Simulation summary

Compound & Symmetry & System & Functional & Remark & Result \\
\hline
K$_2$H$_2$MnOF$_5$ & P2$_1$/m & neutral missing O atom ($\mathrm{v_{O}}$), 44-atom cell & PBEsol & not the ground state & mean outward shift of the defect site's first shell of neighbours -0.583 Å; largest shift of a host atom 0.617 Å \\
Ni-Au-Zn compound Ni$_2$AuZn & P4/mmm & neutral missing Ni atom ($\mathrm{v_{Ni}}$), 32-atom cell & PBEsol & - & mean outward shift of the defect site's first shell of neighbours -0.012 Å; largest shift of a host atom 0.085 Å \\
Sr-Zn-In-Al compound Sr$_2$Zn$_4$InAl$_3$ & P-4m2 & neutral missing Zn atom ($\mathrm{v_{Zn}}$) (site 2 of 3), 30-atom cell, from the pure elements & PET-MAD-S 1.6 (machine-learned potential) & - & formation energy 1.17 eV \\
Mg-Sc-Hf-Fe compound MgScHfFe & P4mm & (110) surface, 8.6 Å film & HSE06 & - & theoretical band gap 0.00 eV \\
strontium copper bismuth selenide (SrCuBiSe$_3$) & P2$_1$/m & (010) surface, 8.2 Å film & BEEF-vdW & doubtful: it includes the strain energy of another functional's geometry & surface energy 0.46 J/m2 \\
Ca3Pt2Au & Cmmm & (010) surface, 14.7 Å film & r2SCAN & - & mean distance to the nearest neighbour 2.967 Å; distance between the film's outermost nuclei 12.69 Å; shortest distance between two atoms 2.884 Å \\
calcium ruthenium silicide (Ca$_2$RuSi$_2$) & C2/m & (001) surface, 8.8 Å film & r2SCAN & - & mean distance to the nearest neighbour 2.605 Å; distance between the film's outermost nuclei 7.358 Å; shortest distance between two atoms 2.357 Å \\
tungsten molybdenum sulfide (WMoS$_4$) & - & neutral S antisite on the W site ($\mathrm{S_{W}}$) in a sheet, 24-atom cell & HSE06 & - & ionization potential 5.84 eV \\
Ni-Ti compound NiTi & P2$_1$/m & - & LDA & - & density of states within about 0.2 eV of the Fermi level 0.759 states/eV per atom; mean Fermi velocity 1.966 10⁵ m/s \\
ScHf2Rh4Zn & R-3m & (10-10) surface, 5.2 Å film & HSE06 & - & work function 3.73 eV \\
Hf-Zn-In compound Hf$_2$ZnIn & P4/mmm & (110) surface, 4.3 Å film & r2SCAN+SOC & - & work function 3.74 eV \\
Ta$_4$GeS$_7$ & R3m & far pair & r2SCAN+rVV10 & - & lattice constant a 6.610 Å; lattice constant c 35.96 Å; shortest distance between the two Ge atoms 4.320 Å \\
Pt-In compound Pt$_3$In$_2$ & P6$_3$/mmc & Ga substitutional on Pt ($\mathrm{Ga_{Pt}}$), 1 in 24 & r2SCAN & - & density of states within about 0.4 eV of the Fermi level 0.250 states/eV per atom \\
LaFe2 & Fd-3m & neutral La vacancy, 24-atom cell & HSEsol & doubtful & net spin moment of the cell 34.09 μB \\
(100)-oriented NaBGeO$_4$ surface & I-4 & 7.2 Å film & PBEsol & - & surface energy 0.83 J/m2 \\
Sr-Ni-Au-Al compound Sr$_2$NiAuAl$_4$ & Pm & - & PBEsol & - & theoretical band gap 0.00 eV \\
Cu-In compound CuIn$_4$ & C2/m & - & PBEsol & - & density of states within about 0.4 eV of the Fermi level 0.397 states/eV per atom \\
(10-11)-oriented D019 Ir$_3$W surface & - & 12.9 Å film & PBEsol & - & work function 5.00 eV \\
gallium scandium aluminum oxide (Ga$_2$ScAlO$_6$) & R3 & - & WC & - & energy of mixing from GaAlO3 and GaScO3 in the R3c structure 12.79 meV/atom \\
barium strontium lanthanum oxide (BaSrLaO$_3$) & C2/c & - & HSE06 & doubtful: it includes the strain energy of another functional's geometry & energy of mixing from Ba2LaO3 and Sr2LaO3 in the Immm structure 5.964 meV/atom \\
rubidium copper titanium telluride (Rb$_2$Cu$_2$TiTe$_4$) & C222 & Mn substitutional on Cu ($\mathrm{Mn_{Cu}}$) (site 2 of 2), 1 in 8 & PBE0 & - & theoretical gap between filled and empty levels 0.981 eV; net spin moment of the cell 4 μB; largest spin moment on one atom 4.377 μB \\
Si$_3$CGe$_2$ & P3m1 & - & PBEsol & - & volume 17.5 Å³/atom \\
lanthanum vanadium oxide (LaVO$_4$) & I4$_1$/a & (001) surface, 11.9 Å film & WC & doubtful: it includes the strain energy of another functional's geometry & surface energy 0.73 J/m2 \\
cesium silver lead fluoride (CsAgPbF$_6$) & P312 & neutral missing F atom ($\mathrm{v_{F}}$), 27-atom cell, from the pure elements & SevenNet-l3i5 (machine-learned potential) & - & formation energy 2.55 eV \\